- CsCl-type CsI [Pm-3m, no. 221]: r2SCAN+D4 static dielectric constant 6.8; vs expt.: static permittivity 6.31 (298 K, at 1.6 kHz)
- Pb2MnO4 [P-421c]: r2SCAN0 calculated band gap 3.36 eV
- IrCr3 [Pm-3n, no. 223]: OFR2 spin moment of Cr 1.32 μB
- Ca2AlTaO6 [P21/c]: revPBE+D3 calculated band gap 4.34 eV